| crystal | space group | theory | remark | bulk modulus K [GPa] |
|---|---|---|---|---|
| AgCu2Ni4 | No. 38 | EAM (force field) | - | 117 |
| CuBS2 | P21 | DFT-PBEsol | - | 72 |
| Co4ZrHf5 | No. 123 | DFT-PBEsol | - | 150 |
| Pd3Se4 | No. 12 | PET-OMAD-S (machine-learned potential) | - | 89 |
| Li2CdSiTe2Se2 | C2 | DFT-r2SCAN | - | 34 |
| Ti5MnIr6 | P2/m | DFT-PBEsol | not the ground state | 238 |
| Sn3GeS4Se4 | Pm | rVV10 | - | 36 |
| SrNi4P2 | Cmmm | DFT-PBEsol | - | 89 |
| Pd2ScLa | No. 123 | DFT-PBEsol | - | 95 |
| SnAu2BaSb | No. 119 | PET-OMAD-S (machine-learned potential) | - | 67 |
| SiGe7N16 | R-3 | PET-OMat-S (machine-learned potential) | - | 249 |
| Fe2ScGeC | No. 63 | DFT-PBEsol | doubtful: it relaxed to a cell whose proportions differ from the given one's by over 8% | 185 |
| GaInZnMg6 | No. 190 | SevenNet-0 (machine-learned potential) | - | 40 |
| In5Ag2Sr | No. 71 | PET-MAD-S 1.6 (machine-learned potential) | - | 57 |
| Hg4ZnMgSe6 | No. 8 | DFT-PBEsol | - | 52 |
| LuMgNO | No. 123 | SevenNet-l3i5 (machine-learned potential) | - | 162 |